Calculated properties

## loss of O⁺ from gas-phase SbOCl3⁺ leaving neutral SbCl3
ωB97M-V//ωB97X-D3(BJ) results
remark: not checked against measurements
D(0 K): 5.81 eV

## fluorinated rutile SnO2(110), with 9.3 F per nm², reaction Sn* + F* + H2(g) → SnH* + HF(g) at a top Sn atom (originally bonded to 5 O and 1 F), 1.29 nm² cell
r2SCAN+rVV10 results
remark: not checked against measurements; a state may be metastable; sensitive to the slab's thickness
ligand-uptake reaction energy: 0.49 eV

## amorphous In-Zn-O with In:Zn = 5:1, In atom (bonded to 6 O; 3.54 Å from the defect) at interstitial H (charge +1; as a hydroxyl; nearest metals In at 2.6 Å, In at 2.7 Å, In at 2.9 Å, In at 3.0 Å and In at 3.2 Å)
HSE06 on r2SCAN geometries results
remark: such values missed their lab check, which had only other elements; a learned potential made the glass
¹¹⁵In NMR quadrupolar coupling parameter C_Q: 240 MHz

## SnF4(001), reaction Sn(hfac)4* → Sn vacancy + Sn(hfac)4(g) at a top Sn atom (originally bonded to 6 F), 1.65 nm² cell
RPBE//r2SCAN+rVV10 results
remark: not checked against measurements; a state may be metastable
ΔE_des of the etch product: -1.59 eV

## α-Al2O3 (R-3c), aluminum-site cadmium (Cd_Al), charge -1, atom: O with 3 Al at 1.81 to 1.93 Å and 1 Cd at 2.32 Å, 2.3 Å from the defect
HSE06 ΔSCF on r2SCAN geometries results
remark: such values missed their lab check
O 1s core-level binding energy shift from the defect-free crystal: -1.05 eV

## amorphous In-Zn-O with In:Zn = 1:2, O atom (bonded to 1 In and 3 Zn at 1.99 to 2.33 Å), non-defective cell, melt-quench realization 1
LAK on r2SCAN geometries results
remark: such values missed their lab check; a learned potential made the glass
oxygen-17 quadrupolar coupling C_Q: -2.42 MHz

## a regular In-O bond near the interface of amorphous Al2O3 on amorphous InGaZnO4, 2.0 Å into the amorphous InGaZnO4 from interface 1, total charge 0, reaction: In-O + H2O → In-OH + H-O
DFT-HSE06 results
remark: one path at one site in one model; the bonds that change differ from those named; not checked against measurements
initial-state energy on the reaction path, measured from the bare neutral site and isolated H2O: 0.12 eV
energy of the transition state with respect to the neutral site plus free H2O: 0.41 eV
final-state energy relative to the isolated neutral site and gas-phase H2O: -0.04 eV

## Si–Si bond-breaking reaction between water and Si(GeH3)(SiH3)(OH)-SiH3 (a cluster representing SiGe) under aqueous conditions, 3 additional explicit water molecules, pure water, direct pathway without an adduct
ωB97M-V/C-PCM//B3LYP-D4 results
remark: this method missed its lab check; the change with temperature is unreliable
common logarithm of the transition-state theory (TST) rate per bond per second in pure water at 80 °C: -6.4
common logarithm of the transition-state theory (TST) rate per bond per second in pure water at 160 °C: -4.4

## N at the [1-100](11-21) STGB in hcp Ru (tilt axis [1-100], boundary plane (11-21)), Γ = 1/0.84 atoms/nm²
DFT-PBEsol results
remark: only its sign in r2SCAN was checked against measurements
Rice-Wang change in cleavage work per impurity atom (negative when embrittling), impurity at its minimum-energy site on either cleaved surface: -2.17 eV

## low-density non-crystalline InGaZnO4 (mass density 5.53 g/cm³), Ga atom (bonded to 4 O at 1.83 to 1.86 Å) (the lower in coupling of 2 such), non-defective cell, melt-quench realization 4
LAK on r2SCAN geometries results
remark: such values missed their lab check; a learned potential made the glass
⁷¹Ga quadrupolar coupling constant C_Q: -12.2 MHz

## Ni(dmap)2 adsorbed on Ni-terminated δ-Ni2Si(100) (axes b < a < c), dmap: 1-dimethylamino-2-propoxide
rev-vdW-DF2 results
change in zero-point energy upon adsorption: 0 eV
q_ads (Bader): -0.03 e
change in work function due to adsorption of one adsorbate per 1.57 nm²: -1.65 eV
harmonic ν_max of the adsorbate: 3055 1/cm

## H-terminated Si(110) (one H per top-layer Si atom), reaction Si-H* + PCl3 → Si-PCl2* + HCl, surface cell area 1.25 nm²
r2SCAN+rVV10 results
newly formed P-Si bond length in the product: 2.36 Å

## interstitial Cl in amorphous Ga-Zn-O with an Ga/Zn atomic ratio of 5/1, charge -1, as a chloride ion, with Cl bonded to Zn at 2.26 Å, Ga at 2.49 Å, Zn at 2.76 Å
DFT-r2SCAN results
remark: a learned potential made the glass
highest local vibrational mode frequency of the defect (harmonic, frozen host): 286 1/cm
Bader partial charge on that chlorine: -0.65 e

## Σ3 [1-10] (11-1)/(-1-15) asymmetrical tilt grain boundary in diamond-structure carbon
RPA results
remark: not checked against measurements; a coarse k-mesh; a lower structure may exist; the boundary was relaxed in a higher electronic state
grain boundary formation energy: 3.615 J/m²

## gaseous TiCp(OH), name: (cyclopentadienyl)(hydroxo)titanium
binary-encounter-Bethe (BEB) theory on Hartree-Fock orbitals with an ωB97M-V threshold results
remark: not checked against measurements; Hartree-Fock's electronic state may differ from DFT's
total electron-impact ionization cross section Q_ion(8 eV): 0.208 Å²
total electron-impact ionization cross section Q_ion(10 eV): 0.732 Å²
total electron-impact ionization cross section Q_ion(12 eV): 1.65 Å²
total electron-impact ionization cross section Q_ion(15 eV): 3.23 Å²
total electron-impact ionization cross section Q_ion(20 eV): 6.48 Å²
total electron-impact ionization cross section Q_ion(30 eV): 11.3 Å²

## gas-phase ion-pair dissociation e⁻ + RhH2Cl → RhHCl⁺ (rearranged) + H⁻ + e⁻
PBE0-D3(BJ)//ωB97X-D3(BJ) results
remark: not checked against measurements; a species has a lower, rearranged form
0 K thermochemical limit for the reaction: 10.04 eV

## SiH4 adsorbed on α-cristobalite SiO2(101) with 2.4 OSiMe3 and 2.4 OH per nm², coverage 0.61 per nm², intact
r2SCAN+rVV10 results
remark: one of several forms of this termination
distortion energy of the surface on adsorption: 0.02 eV
adsorbate preparation energy: 0.00 eV
interaction energy (E_int) of the distorted fragments, adsorbate and surface: -0.30 eV
dispersion component of the adsorption energy from the nonlocal correlation functional: -0.21 eV
change in zero-point energy upon adsorption: 0.05 eV
highest-frequency harmonic mode of the adsorbate: 2262 1/cm

## amorphous Si3N4 with 4.3 NH2 and 4.3 NH per nm², reaction Mo(CO)6 → Mo(CO)5* + CO at a full inhibitor layer of benzotriazole (bound by benzotriazole + NH2* → C6H4N3* + NH3; 3.4 per nm²), 1.16 nm² cell, gas at 10 Pa
transition-state theory on rev-vdW-DF2//r2SCAN+rVV10 results
remark: not checked against measurements; a higher saddle may lie on the way; from a constrained structure, not a true saddle; its edge-sharing tetrahedra may be unusually reactive; one patch of a glass that a learned potential made; the constraint may raise the top; the slab has a lower form; with estimated vibrations
common logarithm of the net per-site reaction rate in s⁻¹ at 150 °C, competition from other reactions ignored: -36.8
common logarithm of the net per-site reaction rate in s⁻¹ at 250 °C, competition from other reactions ignored: -29.9
common logarithm of the net per-site reaction rate in s⁻¹ at 350 °C, competition from other reactions ignored: -25.1

## O absorbed interstitially below the stepped Ir(211) surface, 7 O adatoms per cell (9.6 nm⁻²), the most weakly bound one moved to its preferred subsurface site no deeper than 2.15 Å while the rest remain adsorbed
rev-vdW-DF2 results
remark: metastable, as a structure with another adatom moved lies lower
maximum displacement of a substrate atom due to all O atoms in the supercell: 0.63 Å
host-lattice strain energy per cell due to all O atoms: 3.36 eV

## gaseous MoO2(acac), name: (acetylacetonato)dioxomolybdenum
binary-encounter-Bethe (BEB) theory on Hartree-Fock orbitals with an ωB97M-V threshold results
remark: not checked against measurements; Hartree-Fock's electronic state may differ from DFT's
total electron-impact ionization cross section Q_ion(8 eV): 0.0144 Å²
total electron-impact ionization cross section Q_ion(10 eV): 0.167 Å²
total electron-impact ionization cross section Q_ion(12 eV): 0.495 Å²
total electron-impact ionization cross section Q_ion(15 eV): 1.53 Å²
total electron-impact ionization cross section Q_ion(20 eV): 4.87 Å²
total electron-impact ionization cross section Q_ion(30 eV): 10.9 Å²

## adsorbed SiHCl3 on clean TiN(100), intact molecule, surface coverage 0.86 nm^-2
rev-vdW-DF2 results
remark: the same calculation in r2SCAN+rVV10 missed its lab check; at best metastable, as a reacted form is lower in r2SCAN+rVV10
ΔE_ads (negative means binding): -1.68 eV

## amorphous oxide with a metal composition of In:Ga:Zn = 5:1:6, O atom (bonded to 1 In, 1 Ga and 2 Zn; 2.86 Å from the defect) at interstitial H (charge +1; as a hydroxyl; nearest metals Zn at 2.5 Å, In at 2.5 Å, Ga at 2.6 Å, Zn at 2.7 Å and Zn at 3.0 Å)
HSE06 on r2SCAN geometries results
remark: such values missed their lab check; a learned potential made the glass; includes a lasting rearrangement of the glass
oxygen-17 quadrupolar coupling C_Q: -2.11 MHz

## single gas-phase pair of neutral He and As atoms, for the lowest state found, signed by the polarity of the arsenic end
scalar-relativistic r2SCAN results
μ(R = 0.3 Å): -0.71 D
μ(R = 0.35 Å): -0.86 D
μ(R = 0.4 Å): -1.04 D
μ(R = 0.45 Å): -1.26 D
μ(R = 0.5 Å): -1.46 D
μ(R = 0.6 Å): -1.69 D

## Pca2_1 HfO2:Zr (25% of cation sites) with the dopants placed in successive adjacent cation planes perpendicular to the polar phase's c axis, homogeneous switching via polar/spacer layer exchange, stress-free Hf24Zr8O64 cell
DFT-PBEsol results
remark: not checked against measurements; another path to the same state is lower
polarization reversal barrier: 92.1 meV per formula unit